First-principles data

compound, system, functional, remark, average isotropic ¹H hyperfine coupling constant over 4 sites [MHz], lowest ¹H A_iso among 4 sites [MHz], maximum ¹H Fermi contact term among 4 sites [MHz], SD (1σ) of ¹H a_iso over 4 sites [MHz]
amorphous 3:1:2 indium-gallium-zinc oxide, H that isn't a hydroxyl's at an O vacancy holding one H (charge 0; with one electron trapped on metals), LAK on r²SCAN geometries, not checked against measurements; a learned potential made the glass; such forms are almost never the stable ones; most sites may ionize in a larger cell, 55, 21, 92, 29